Simulation summary

cubic LaSb(100) deposited on orthorhombic GeF₂(011) by r²SCAN+rVV10 → shortest nearest-neighbor distance across the interface 2.40 Å, interface dipole potential -0.81 eV